Calculated properties

[HSE06] free-standing 1T-SnSe2 monolayer with an Sn interstitial inside the layer (remark: a shallow level, mostly set by the cell's size; depends on the cell's size; the same atoms are lower as another defect; such values missed their lab check): (+1/+2) thermodynamic transition level above the valence band edge = 0.60 eV, (+1/+2) thermodynamic transition level below the conduction band edge = 0.92 eV, CTL (+2/+1) w.r.t. vacuum = -5.97 eV
[r²SCAN+rVV10] Si4O5N2 glass, one N2 molecule, at one cell's bottleneck, in a ring of 7 Si, 3 N and 4 O atoms, centred 2.13 Å from the nearest atom of the undisturbed glass, closest contact N to O 2.53 Å, at the transition state (remark: a learned potential made the glass): ω_harm of the guest (highest mode, fixed host) = 2450 cm-1, 2nd highest harmonic frequency of the guest (host atoms fixed) = 320 cm-1, 3rd highest harmonic vibrational wavenumber of the guest in the rigid glass = 310 cm-1, ω_harm of the guest (4th highest mode, fixed host) = 220 cm-1, ω_harm of the guest (5th highest mode, fixed host) = 190 cm-1
[LAK on r²SCAN geometries] amorphous InGaZnO4 with a low mass density of 5.53 g cm⁻³, In atom (bonded to 5 O; to 6 O without the defect; 2.56 Å from the defect) at an O vacancy (charge +2; the missing O was bonded to 3 In and 1 Ga; nearest metals Ga at 2.1 Å, In at 2.3 Å, In at 2.6 Å, In at 2.6 Å and Ga at 3.3 Å) (remark: such values missed their lab check, which had only other elements; a learned potential made the glass; includes a lasting rearrangement of the glass): nuclear quadrupole interaction constant C_Q(¹¹⁵In) = 121 MHz
[optB86b-vdW] a parallel bilayer of ZrS2 on H-MoTe2 in AbA AbC stacking, sites lettered from the bottom, anions in capitals, strained to a common lattice (remark: not checked against measurements; rough, as the gap is nearly or fully closed; sensitive to the choice of valence shells): relative stacking energy (AbA BcA set to zero) = 87.06 meV per unit cell, vdW gap d_vdW (atomic plane to atomic plane) = 3.700 Å
[r²SCAN+rVV10] atomic nitrogen adsorbate on unpassivated Cu2O(111), surface coverage 0.81 /nm² (remark: not checked against measurements; distant slab atoms move, so it may depend on the cell's size; the surface is metastable, as it has a lower form): Ead (negative values indicate attraction to the surface) = -2.62 eV, adsorption energy per half N2 molecule consumed, free N2 as reference = 2.17 eV
[ωB97M-V without VV10//ωB97X-D3(BJ)] gaseous InH3(PMe3), name: trihydrido(trimethylphosphine)indium (remark: not checked against measurements): isotropic static electronic polarizability = 16.5 Å^3
[r²SCAN on r²SCAN+rVV10 geometries] Si28B24N54C8H10 model of amorphous SiBCN with 8 at.% hydrogen, one CO molecule (remark: not checked against measurements; the glass is a bond-switching model; for the intact gas, which may also react with the glass; may be too low, as a cell with no path isn't counted; in some cells counted from a lower form of the glass): activation energy for diffusion, from the most stable site to the top of the easiest path through the glass (median of 4 cells) = 1.50 eV
[RPBE//rev-vdW-DF2] reaction Ru(hfac)2* + O* → Ru(CF3C(O)CC(CF3)O)(hfac)* + OH* on Ru(0001), hfac: hexafluoroacetylacetonate (remark: this method puts whole depositions too far uphill): reaction energy with each species adsorbed separately = 0.49 eV